Calculated properties

crystal  case  method  remark  C_Q(⁶⁷Zn) [MHz]  EFG asymmetry parameter η
amorphous GaZnO_x (Ga/Zn = 1/5)  Zn atom (bonded to 4 O at 1.90 to 2.05 Å), pristine, quenched model 5  DFT (r2SCAN)  such values missed their lab check; a learned potential made the glass  24.6  0.41